Q: What does DFT-PBEsol give for Al4AsSb3 in P3m1?
A: The frequency of the lowest Γ-point optical mode (negative values denote imaginary frequencies) is 39.57 cm⁻¹, the lattice thermal conductivity at 300 K, averaged over x, y and z is 21.94 W/m-K, the lattice thermal conductivity perpendicular to the c axis at 300 K is 24.59 W/m-K, the κ<sub>L</sub>,c(300 K) is 16.64 W/m-K and the directionally averaged lattice thermal conductivity at 300 K without isotope scattering is 22.25 W/m-K.

Task: estimate the DFT (r2SCAN) result for MgSnO<sub>3</sub> in P2<sub>1</sub>/m (uniaxial ε_[010] = -2.4%, ε<sub>⊥</sub> = 0).
Answer: frequency of the lowest Γ-point optical mode (negative values denote imaginary frequencies) 94.54 cm⁻¹